DFT results

The initial uptake of tricarbonyl(cycloheptatriene)molybdenum with no inhibitor on adsorbate-free Mo(110) against non-crystalline Si$_3$N$_4$ with 4.3 NH$_2$ and 4.3 NH per square nanometre (p$_{precursor}$ = 10 Pa) was studied in transition-state theory on r2SCAN+rVV10 (no better than guessing on published processes) (remark: this method missed its lab check on sticking probabilities; first steps on ideal surfaces, not a film's selectivity; one patch of a glass that a learned potential made; the slab has a lower form; this approach missed its lab check on selectivity; uptake on Mo(110) may be too high), where its log10 of the uptake rate on Mo(110) over that on Si3N4 (150 °C) equals 13.5, its log10 of the uptake rate on Mo(110) over that on Si3N4 (250 °C) equals 12.0 and its log10 of the uptake rate on Mo(110) over that on Si3N4 (350 °C) equals 11.0.